First-principles data

[RPBE//rev-vdW-DF2] reaction hfac* + O* → CF3C(O)CC(CF3)O* + OH* on Ru(0001), hfac: hexafluoroacetylacetonate (remark: a much lower path may exist): activation energy Ea (reference: reactants adsorbed separately) = 1.57 eV
[r2SCAN+rVV10//rev-vdW-DF2] surface reaction HCOOH* + F* ⟶ HCOO* + HF* on the Mo(321) slab (remark: the same calculation in rev-vdW-DF2 missed its lab check; the top lies below the separated reactants or products): activation energy Ea (reference: reactants adsorbed separately) = 0.86 eV